Computed values

Crystal  Symmetry  Case  Functional  Remark  Result
β-trisilicon tetranitride  P6_3/m  V_N, on the N site with 3 Si neighbours at a mean 1.73 Å, net spin 0 μB at charge +3 and 1 μB at charge +2  r2SCAN  one charge is never the lowest (negative U); such values missed their lab check  emission width at 0 K (electron capture at charge +3) 0.64 eV
CH2CHCCH* on Mo(110)  -  -  detailed balance with unit sticking on RPBE//rev-vdW-DF2  the same calculation in rev-vdW-DF2 missed its lab check on binding energies  log10 of the desorption rate constant in s⁻¹ (200 °C) -19.2; log10 of the desorption rate constant in s⁻¹ (300 °C) -12.5; log10 of the desorption rate constant in s⁻¹ (400 °C) -7.8
polar orthorhombic (Pca21) ZrO2 with Bi on 12.5% of the cation sites and compensating vacancies on 3.12% of the O sites  -  stress-free, one quasi-random Zr28Bi4O62 cell, single domain, axis 1 the long one and 3 along the polarization as counted from fluorite  PBEsol  not checked against measurements; uncertain, as one strain is very soft  piezoelectric constant d33 -4.1 pm/V; piezoelectric constant d31 -4.8 pm/V; piezoelectric constant d32 -5.9 pm/V; piezoelectric constant d15 -15.0 pm/V; piezoelectric constant d24 10.7 pm/V
InGaZnO4 with an amorphous structure  -  O atom (neighbours Zn at 1.95 Å (which has 4 O), Zn at 2.04 Å (4 O), In at 2.13 Å (5 O), In at 2.38 Å (6 O); 2.61 Å from the defect) at interstitial H (charge 0; as H on metal; nearest metals Zn at 1.7 Å, In at 1.9 Å, Ga at 2.8 Å, Zn at 2.8 Å and In at 2.9 Å)  LAK on r2SCAN geometries  a learned potential made the glass; the structure isn't a minimum in HSE06; this form is never the stable one in HSE06  isotropic ¹⁷O hyperfine coupling -15.2 MHz; principal ¹⁷O hyperfine value (smallest in size) -3.6 MHz; principal ¹⁷O hyperfine value (middle in size) -3.7 MHz; principal ¹⁷O hyperfine value (largest in size) -38.4 MHz